1. platinum iridium silicide (Pt₂IrSi₃) (No. 123): LAK (remark: doubtful: it includes the strain energy of another functional's geometry) ΔHf -0.06 eV per atom
2. Na₂ZnSiSe₄ (No. 121): r2SCAN+D3(BJ) ΔHf -0.95 eV per atom
3. LaFe₂Ga₂ intermetallic (No. 139): r²SCAN ΔHf -0.24 eV per atom
4. K₂NaBi intermetallic (No. 216): PET-OMat-S (machine-learned potential) ΔHf -0.35 eV per atom
5. Ga₃AlN₃P (No. 156): optB86b-vdW ΔHf -0.49 eV per atom
6. Ag₂HgSiS₂Se₂ (No. 5): r²SCAN ΔHf -0.38 eV per atom
7. Ag2Bi2SeTe3 (C2/m): MACE-MPA-0 (machine-learned potential) ΔHf -0.18 eV per atom
8. silver mercury indium telluride (AgHg₂InTe₄) (No. 121): MS0 ΔHf -0.28 eV per atom
9. Mo₅Ru intermetallic (No. 123): r²SCAN ΔHf 0.11 eV per atom
10. yttrium molybdenum oxide (Y₃MoO₆) (No. 148): GAM ΔHf -2.65 eV per atom
11. BaZn₂GeSi (No. 107): GGA-PBEsol ΔHf -0.39 eV per atom
12. LuH₂I (No. 166): MACE-MPA-0+D3(BJ) (machine-learned potential) ΔHf -1.13 eV per atom
13. RbTlBa2Cl6 (R3): GGA-PBEsol ΔHf -2.13 eV per atom
14. Ca2PdH4 (I4/mmm): PET-MAD-S 1.6 (machine-learned potential) ΔHf -0.59 eV per atom
15. HfAuCu₄ intermetallic (No. 216): mBEEF (remark: doubtful: it includes the strain energy of another functional's geometry) ΔHf -0.31 eV per atom
16. TaNbAg intermetallic (No. 129): PET-MAD-S 1.6 (machine-learned potential) ΔHf 0.14 eV per atom
17. Ga₂AsPS₆Se₂ (No. 1): PET-OMAD-S (machine-learned potential) ΔHf -0.31 eV per atom
18. K₂SF₆ (No. 225): WC ΔHf -2.13 eV per atom
19. MgHfRuRh intermetallic (No. 216): HSE ΔHf -0.79 eV per atom
20. Ti₆IrPd intermetallic (No. 139): GGA-PBEsol ΔHf -0.42 eV per atom
21. GaAl₄N₂As₃ (No. 160): OFR2 (remark: doubtful: it includes the strain energy of another functional's geometry) ΔHf -0.47 eV per atom
22. lanthanum nickel copper carbide (La₂NiCuC) (No. 123): LDA (remark: doubtful: it includes the strain energy of another functional's geometry) ΔHf -0.09 eV per atom
23. strontium rhodium fluoride (SrRhF₆) (No. 148): N12 (remark: doubtful: it includes the strain energy of another functional's geometry) ΔHf -2.48 eV per atom
24. ordered Ba₂Sn₀.₅Si₀.₅O₄ (No. 6): r2SCAN+D3(BJ)-ATM ΔHf -2.81 eV per atom
25. WMo₂ intermetallic (No. 69): r²SCAN ΔHf 0.00 eV per atom
26. CaAl₂Ge₂O₈ (No. 147): HSE (remark: doubtful: it includes the strain energy of another functional's geometry) ΔHf -2.59 eV per atom
27. zinc lanthanum arsenide (Zn₂LaAs₂) (No. 164): LDA ΔHf -0.67 eV per atom
28. LaPtP (P63/mmc): r²SCAN ΔHf -1.56 eV per atom
29. ordered Mg₀.₂₅Cd₀.₇₅S₀.₅Te₀.₅ (No. 8): r²SCAN ΔHf -0.85 eV per atom
30. yttrium indium copper oxide (YInCu₂O₄) (No. 166), 1 + 1 superlattice: GGA-PBEsol ΔHf -1.79 eV per atom
31. MgCu2O3 (Pmmn): r2SCAN+rVV10 ΔHf -1.46 eV per atom
32. HgGaAlTe₂Se₂ (No. 5): rMS-RPBEl ΔHf -0.45 eV per atom